Calculated properties

orthorhombic LaRhSe₃ [Pnma] by r²SCAN → Pugh's ductility index (B/G) 2.13, longitudinal speed of sound 4.40 km s⁻¹, transverse elastic wave velocity v_t 2.36 km s⁻¹, mean sound speed 2.64 km s⁻¹, Debye temperature 279 K, minimum lattice thermal conductivity 0.64 W/m·K